Calculated properties

Q: What does MACE-MPA-0 (machine-learned potential) give for monoclinic Sn2PbSi5 (space group Cm) (remark: without LO-TO splitting)?
A: The highest-frequency Γ mode without LO–TO splitting is 378 cm-1.

Task: estimate the WC result for B2 MnPd (space group Pm-3m).
Answer: magnetization M 0.0 μB/atom

Q: What does GFN1-xTB (tight binding) give for trigonal Al3PAs2 (space group P3m1)?
A: The atomic volume is 22 Å³/atom.

Task: estimate the PBEsol result for tetragonal Co2Cu (space group I4/mcm).
Answer: a-axis lattice constant 5.525 angstrom, lattice parameter c 4.487 angstrom, density 8.796 g/cm^3 and average nearest-neighbour interatomic distance 2.228 angstrom

Q: What does GFN1-xTB (tight binding) give for rhombohedral SiGe (space group R-3m) ((0001) plane strained biaxially by +0.75%)?
A: The E(ε) − E(0) is 1.272 meV/atom and the avg. in-plane stress (+ = tension) is 1.160 GPa.

Q: What does GFN1-xTB (tight binding) give for NiAs-type AlP (space group P63/mmc)?
A: The atomic volume is 18 Å³/atom.

Q: What does RPBE give for hexagonal KMo2AgC2 (space group P-6m2) (+0.75% uniaxial strain parallel to [0001])?
A: The near-Fermi-level density of states (DOS, window half-width ≈ 0.2 eV) is 0.668 states/eV per atom, the E(ε) − E(0) is 0.493 meV/atom and the uniaxial stress (tension positive) is 1.115 GPa.

Task: estimate the PBEsol result for monoclinic ZrGe3Si2N8 (space group C2) ((001) plane strained biaxially by +1.5%).
Answer: E(ε) − E(0) 5.341 meV/atom and avg. in-plane stress (+ = tension) 5.076 GPa